First-principles data

1. TS of the protolysis Sn(CH3)F3(g) + HF(g) → SnF4(g) + CH4(g), singlet pathway: ωB97X-D3(BJ) Sn-C distance (breaking bond) 2.29 Å, MBO(Sn–C) for the breaking bond 0.70, H-F distance (breaking bond) 1.23 Å, MBO(H–F) for the breaking bond 0.36, length of the developing tin–fluorine bond 2.09 Å, MBO(Sn···F) for the bond being formed 0.48
2. reaction of Sn(CH3)4 with CH3CH2OH to form Sn(CH3CH2O)(CH3)3 and CH4 in the gas phase: ωB97X-D3(BJ) Sn–C bond distance (reacting bond, first reactant) 2.14 Å, MBO of the reacting Sn–C bond in reactant 1 1.02, Hirshfeld charge q_Sn in reactant 1 0.52 e, H–O interatomic distance for the bond undergoing reaction in the second reactant 0.96 Å, MBO of the reacting H–O bond in reactant 2 0.98